{"compound": "BaCu2CdF8", "space_group": "I422", "method": "r²SCAN shifted to the HSE06 gap", "direct absorption onset at α = 1 μm⁻¹ [eV]": 5.47, "calculated onset–gap separation (E_onset − E_gap) [eV]": 0.05, "direct absorption onset at α = 10 μm⁻¹ [eV]": 5.54, "α_direct at λ = 589 nm [per μm]": 0.00, "ideal PCE at 0.5 μm absorber thickness (direct transitions only) [%]": 0.0}
{"compound": "CuSO4", "space_group": "P-1", "method": "r²SCAN shifted to the HSE06 gap", "direct absorption onset at α = 1 μm⁻¹ [eV]": 4.04, "calculated onset–gap separation (E_onset − E_gap) [eV]": 0.18, "direct absorption onset at α = 10 μm⁻¹ [eV]": 4.11, "α_direct at λ = 589 nm [per μm]": 0.00, "ideal PCE at 0.5 μm absorber thickness (direct transitions only) [%]": 0.0}
{"compound": "C26H28CoN4O12", "space_group": "P-1", "method": "r²SCAN+rVV10 shifted to the HSE06 gap", "direct absorption onset at α = 1 μm⁻¹ [eV]": 4.37, "calculated onset–gap separation (E_onset − E_gap) [eV]": 0.74, "direct absorption onset at α = 10 μm⁻¹ [eV]": 5.06, "α_direct at λ = 589 nm [per μm]": 0.00, "ideal PCE at 0.5 μm absorber thickness (direct transitions only) [%]": 0.2}
{"compound": "SnNaK2F8", "space_group": "P2/m", "method": "r²SCAN shifted to the HSE06 gap", "direct absorption onset at α = 1 μm⁻¹ [eV]": 4.76, "calculated onset–gap separation (E_onset − E_gap) [eV]": 0.37, "direct absorption onset at α = 10 μm⁻¹ [eV]": 5.30, "α_direct at λ = 589 nm [per μm]": 0.00, "ideal PCE at 0.5 μm absorber thickness (direct transitions only) [%]": 0.0}
{"compound": "BiCm3Sn4O14", "space_group": "R-3m", "method": "r²SCAN shifted to the HSE06 gap", "direct absorption onset at α = 1 μm⁻¹ [eV]": 4.81, "calculated onset–gap separation (E_onset − E_gap) [eV]": 0.97, "direct absorption onset at α = 10 μm⁻¹ [eV]": 5.40, "α_direct at λ = 589 nm [per μm]": 0.00, "ideal PCE at 0.5 μm absorber thickness (direct transitions only) [%]": 0.0}
{"compound": "CoCuF4", "space_group": "I4/mcm", "method": "r²SCAN+U shifted to the HSE06 gap", "direct absorption onset at α = 1 μm⁻¹ [eV]": 5.34, "calculated onset–gap separation (E_onset − E_gap) [eV]": 1.46, "direct absorption onset at α = 10 μm⁻¹ [eV]": 6.97, "α_direct at λ = 589 nm [per μm]": 0.00, "ideal PCE at 0.5 μm absorber thickness (direct transitions only) [%]": 0.0}
{"compound": "C3H9IN6O", "space_group": "P-1", "method": "r²SCAN+rVV10 shifted to the HSE06 gap", "direct absorption onset at α = 1 μm⁻¹ [eV]": 4.68, "calculated onset–gap separation (E_onset − E_gap) [eV]": 0.03, "direct absorption onset at α = 10 μm⁻¹ [eV]": 4.76, "α_direct at λ = 589 nm [per μm]": 0.00, "ideal PCE at 0.5 μm absorber thickness (direct transitions only) [%]": 0.0}
{"compound": "AlFeCoO4", "space_group": "P41", "method": "r²SCAN+U shifted to the HSE06 gap", "direct absorption onset at α = 1 μm⁻¹ [eV]": 2.97, "calculated onset–gap separation (E_onset − E_gap) [eV]": 0.09, "direct absorption onset at α = 10 μm⁻¹ [eV]": 3.35, "α_direct at λ = 589 nm [per μm]": 0.00, "ideal PCE at 0.5 μm absorber thickness (direct transitions only) [%]": 4.8}
{"compound": "TlRbCsF3", "space_group": "P21/m", "method": "r²SCAN shifted to the HSE06 gap", "direct absorption onset at α = 1 μm⁻¹ [eV]": 4.82, "calculated onset–gap separation (E_onset − E_gap) [eV]": 0.48, "direct absorption onset at α = 10 μm⁻¹ [eV]": 4.91, "α_direct at λ = 589 nm [per μm]": 0.00, "ideal PCE at 0.5 μm absorber thickness (direct transitions only) [%]": 0.0}
{"compound": "TlTi2P3O12", "space_group": "R-3c", "method": "r²SCAN shifted to the HSE06 gap", "direct absorption onset at α = 1 μm⁻¹ [eV]": 4.20, "calculated onset–gap separation (E_onset − E_gap) [eV]": 0.10, "direct absorption onset at α = 10 μm⁻¹ [eV]": 4.29, "α_direct at λ = 589 nm [per μm]": 0.00, "ideal PCE at 0.5 μm absorber thickness (direct transitions only) [%]": 0.0}
{"compound": "PtP2O6F2", "space_group": "P-3", "method": "r²SCAN+rVV10 shifted to the HSE06 gap", "direct absorption onset at α = 1 μm⁻¹ [eV]": 4.47, "calculated onset–gap separation (E_onset − E_gap) [eV]": 0.05, "direct absorption onset at α = 10 μm⁻¹ [eV]": 4.60, "α_direct at λ = 589 nm [per μm]": 0.00, "ideal PCE at 0.5 μm absorber thickness (direct transitions only) [%]": 0.0}
{"compound": "SrMgSe2", "space_group": "R-3m", "method": "r²SCAN+rVV10 shifted to the HSE06 gap", "direct absorption onset at α = 1 μm⁻¹ [eV]": 3.43, "calculated onset–gap separation (E_onset − E_gap) [eV]": 0.25, "direct absorption onset at α = 10 μm⁻¹ [eV]": 3.99, "α_direct at λ = 589 nm [per μm]": 0.00, "ideal PCE at 0.5 μm absorber thickness (direct transitions only) [%]": 1.7}